First-principles data

SiSn in I-4m2 by PBEsol -> volume per atom 21.0 Å³/atom